First-principles data

GaFeLa2O6 (R-3)
functional: PBE
density: 6.722 g/cm³
mean distance to the nearest neighbour: 2.087 Å
lattice constant a: 5.628 Å
lattice constant c: 13.49 Å
mean distance from the Ga site to its 6 nearest neighbours: 2.007 Å